Simulation summary

With scalar-relativistic r²SCAN, we obtain for an isolated pair of neutral Ag and Ir atoms (lowest electronic state found) a highest occupied orbital eigenvalue εH at 0.4 Å of -3.97 eV, a highest occupied orbital eigenvalue εH at 0.45 Å of -4.53 eV, a highest occupied orbital eigenvalue εH at 0.5 Å of -5.21 eV, a highest occupied orbital eigenvalue εH at 0.6 Å of -6.04 eV, a highest occupied orbital eigenvalue εH at 0.7 Å of -5.63 eV and a highest occupied orbital eigenvalue εH at 0.8 Å of -5.40 eV.
With LDA on r²SCAN geometries, we obtain for shear displacement of 1/2[1-10] across the (111) slip plane in ZnTe (zinc telluride) (space group F-43m, no. 216) (shuffle set, 3% tensile strain normal to the slip plane, including work against the constant normal stress) (remark: not checked against measurements) a γus (normal relaxation only) of 762 mJ/m².
Calculations on the gas-phase reaction Ti(CH3)2Cp2 → Ti(CH3)Cp2 + CH3 with CCSD(T)//PBE0-D3(BJ) yield a ΔrH(298 K) of 190.3 kJ/mol.
Calculations on MeCHO adsorbed on amorphous Si3N4 with 4.3 NH2 and 4.3 NH per nm² (coverage 0.86 per nm², reacted: its O on 1 Si, 1 of its C on 1 N, inserted into a surface bond, and in the surface 1 Si-N bond opened) with rev-vdW-DF2//r²SCAN+rVV10 (remark: not checked against measurements; one small patch, and a learned potential made the glass; the surface is metastable, as it has a lower form; other products may be lower) yield an adsorption energy of the reacted state relative to the gas-phase molecule (negative if exothermic) of -1.45 eV.
Calculations on the band of the O-H stretch of OH bonded to Hf and Zr (one mode per cell) at the reacting site after the step Hf-O-H* + ZrCl4 → Hf-O-ZrCl3* + HCl (earlier: HfCl4 binds at O-H and loses Cl as HCl, then H2O replaces the grafted group's Cl with OH, releasing HCl (three times)) on (101)-oriented alpha-cristobalite SiO2 with 4.9 Q3 Si-OH surface sites per nm² (simulation cell of 1.6 nm²) with DFT (PBEsol) (remark: such values missed their lab check in r2SCAN+rVV10; the product may have lower forms) yield a harm. freq. of 3685 cm-1.
Calculations on Ga2Au3Rb (space group Pnma, no. 62) (structure optimized with r2SCAN, axes chosen so that a > c > b) with PBEsol + Boltzmann transport with a constant mean free path (remark: not checked against measurements) yield a Δρ⊥/ρ0 (orbital, averaged over three axes, Bλ = 100 T·nm) of 3.6 %, a Δρ⊥/ρ0 (orbital, averaged over three axes, Bλ = 1000 T·nm) of 80 %, a longitudinal orbital MR (three-axis average, field × mean free path = 100 T nm) of 2.1 % and a longitudinal orbital MR (three-axis average, field × mean free path = 1000 T nm) of 28 %.
Calculations on the electron-induced loss of a singly charged hydrogen cation from gas-phase RuH(CO)4 leaving neutral Ru(CO)4 and 2 free electrons with B2GP-PLYP-D3(BJ)//ωB97X-D3(BJ) (remark: not checked against measurements) yield a thermochemical reaction threshold ΔE(0 K) of 15.70 eV.
With scalar-relativistic r²SCAN, we obtain for an isolated pair of neutral Si and Rh atoms (lowest electronic state found, spin-unrestricted) a ⟨S**2⟩ at r = 0.5 Å of 3.75, a ⟨S**2⟩ at r = 0.6 Å of 0.75, a ⟨S**2⟩ at r = 0.7 Å of 3.76, a ⟨S**2⟩ at r = 0.8 Å of 3.76, a ⟨S**2⟩ at r = 0.9 Å of 3.76 and a ⟨S**2⟩ at r = 1 Å of 0.77.
Calculations on an O atom (neighbours Ga at 1.90 Å (which has 4 O), In at 2.09 Å (5 O), Ga at 2.15 Å (4 O), In at 2.48 Å (6 O); 2.28 Å from the defect) at an O vacancy (charge +1; the missing O was bonded to 2 In and 2 Ga; nearest metals Ga at 1.8 Å, Ga at 1.9 Å, In at 2.6 Å, In at 2.9 Å and Ga at 3.4 Å) in amorphous In-Ga oxide (In:Ga = 2:1) with LAK on r²SCAN geometries (remark: not checked against measurements; a learned potential made the glass; this form is never the stable one in HSE06) yield an isotropic ¹⁷O hyperfine constant a_iso of -54.0 MHz, a ¹⁷O hyperfine tensor eigenvalue closest to zero of -42.4 MHz, a ¹⁷O hyperfine principal value (intermediate in magnitude) of -43.0 MHz and a ¹⁷O HFC tensor principal value of greatest magnitude of -76.6 MHz.
With DFT (r2SCAN), we obtain for V_O with 2 added H near the a-Al2O3/a-SiO2 interface (0.6 Å into the a-Al2O3 from interface 1) (remark: one site in one model; not checked against measurements) an Eb (positive = bound) vs. 2 isolated interstitial H atoms 3.6 Å into a-SiO2, EF at midgap of a-Al2O3 of 1.38 eV and an Eb (positive = bound) vs. 2 isolated interstitial H atoms 3.6 Å into a-SiO2, EF at the CBM of a-Al2O3 of 0.93 eV.
Calculations on the reaction Al* + 3 F* + 3 HCOOH(g) → Al(HCOO)3(g) + 3 HF(g) at the added Al atom (originally bonded to 5 F) on α-AlF3(01-12) with one added AlF3 unit (1.92 nm² cell) with ωB97M-V//r²SCAN+rVV10 (remark: r2SCAN+rVV10 missed its lab check on which materials etch) yield a ΔE_rxn per atom removed (overall reaction) of 3.13 eV.
Calculations on Al8Cu4Lu (space group I4/mmm, no. 139) (structure optimized with r2SCAN) with PBEsol + Boltzmann transport with a constant mean free path (remark: the same calculation in r2SCAN missed its lab check) yield an apparent carrier concentration from the magnitude of the mean Hall coefficient at 295 K of 4.79 ×10²² cm⁻³ and a Hall-effect mobility at 295 K per nm of carrier mean free path of 0.768 cm²/Vs.
With r²SCAN+rVV10, we obtain for MeNHNH2 adsorbed on bare Cu(111) (molecular adsorbate, areal density 1.14 nm⁻²) a total Bader charge summed over the adsorbate atoms, net of nuclear charge of 0.11 e and a ΔWF on adsorption of -1.64 eV.
Calculations on interstitial H near the interface of amorphous HfO2 on amorphous In2O3 (2.1 Å into the amorphous In2O3 from interface 2, bonded to 1 O at charge +1, bonded to 1 In at charge -1, Fermi level at the VBM of amorphous In2O3, against H2 molecules) with DFT (r2SCAN) (remark: one site in one model; not checked against measurements) yield an E^f (q = +1) of -2.56 eV.
With DFT (r2SCAN), we obtain for an H2O impurity (one molecule, intact or as two OH) in amorphous 1:3:2 In-Ga-Zn oxide (at a site beside a void where it rests at charge 0 as two hydroxyls, with O bonded to Ga at 1.91 Å, Zn at 2.05 Å, and O bonded to Zn at 2.03 Å, Zn at 2.06 Å, In at 2.17 Å) (remark: a learned potential made the glass; not checked against measurements, and a related check on crystals missed; one site in one model; includes a lasting rearrangement of the glass) a reaction energy for dissociation of the molecule into two hydroxyls of -1.33 eV.
With rev-vdW-DF2//r²SCAN+rVV10, we obtain for the reaction Si-H* + SiH3Me → Si-SiH2Me* + H2 (SiH3Me = methylsilane) on Si0.5Ge0.5(100)-(2×1) slab with one H adsorbed on each atom of the surface dimers (supercell area of 1.22 nm²) (remark: r2SCAN+rVV10 missed its lab check on barriers; one random arrangement of the alloy; other bonds change too) an activation energy Ea referenced to the adsorbed state of 2.02 eV and a transition-state energy relative to the separated reactants of 1.76 eV.
Calculations on the gas-phase reaction AgCl(CNMe) → AgCl + CNMe (CNMe: methyl isocyanide) with a collision-limit estimate on CCSD(T)//PBE0-D3(BJ) (remark: not checked against measurements) yield a maximum possible log10 k∞ at 200 °C, k∞ in s⁻¹ of -0.4, a maximum possible log10 k∞ at 300 °C, k∞ in s⁻¹ of 2.8 and a maximum possible log10 k∞ at 400 °C, k∞ in s⁻¹ of 5.0.
Calculations on the Li–Cu complex (Li_Zn–Cu_Zn) in zincite (zinc(II) oxide) (lowest-energy structure taken separately for each charge) with DD-r²SCAN (remark: not checked against measurements) yield a V_rel (q = 0) of -3.5 Å³, a rate of change of formation energy with (001) in-plane biaxial tensile strain at charge 0 of 22 meV/%, a strain derivative of the defect formation energy for uniaxial stress along [100] (tensile strain positive), charge state 0, minimum over defect orientations of -2 meV/% and a dE_f/dε for uniaxial stress ∥ [100] (ε > 0 in tension, q = 0, max. over orientations) of 21 meV/%.
With DD-RSH-CAM, we obtain for O on S's site in wurtzite CdS (space group P63mc) (remark: a charge may not be stable) a most positive stable charge of 2 e and a q_min (lowest stable charge state) of 0.00 e.
Calculations on the removal of one surface atom as SiCl4(g) on Si(100)-p(2×2) + 10.2 Cl/nm², adsorbed on the bare buckled-dimer surface (cell area 1.18 nm²) with r²SCAN+rVV10 (remark: not checked against measurements; a rebuilt layer, which a real surface needn't reach; an upper bound) yield an energy cost of removal at the easiest site found, with any ligands abstracted from the surface of 1.07 eV.
With B2GP-PLYP-D3(BJ)//ωB97X-D3(BJ), we obtain for electron-impact polar dissociation of Zn(O2CH) gas to O2CH⁻ + Zn⁺ (remark: not checked against measurements) a thermochemical reaction threshold ΔE(0 K) of 7.98 eV.
Calculations on the reaction [C6H6N]* + AlMe2(OiPr) → Me* + [C6H6N]AlMe(OiPr) (AlMe2(OiPr) = isopropoxodimethylaluminium) at a full inhibitor layer of aniline (bound by aniline + OH* → C6H6N* + H2O; 4.5 per nm²) on amorphous Al2O3 film surface with an areal OH density of 7.2/nm² (cell footprint 1.11 nm², gas pressure set to 10 Pa) with transition-state theory on r²SCAN+rVV10 (remark: not checked against measurements; a higher saddle may lie on the way; an unconfirmed saddle; one patch of a glass that a learned potential made; the slab has a lower form; with estimated vibrations) yield a log10 A (s⁻¹), reaction from the adsorbed state, 250 °C of 8.4 and a log10 of the rate constant from the adsorbed state in s⁻¹ at 250 °C of -18.0.
With PBE0-D3(BJ)//ωB97X-D3(BJ), we obtain for the gas-phase ion-pair formation e⁻ + AgCl(CO) → Ag(CO)⁺ + Cl⁻ + e⁻ (remark: not checked against measurements) a thermochemical reaction threshold ΔE(0 K) of 7.26 eV.
Calculations on the electron-induced loss of a singly charged chlorine cation from gas-phase AlCl2(NiPr2) leaving neutral AlCl(NiPr2) and 2 free electrons with ωB97M-V//ωB97X-D3(BJ) (remark: not checked against measurements) yield a thermochemical reaction threshold ΔE(0 K) of 18.19 eV.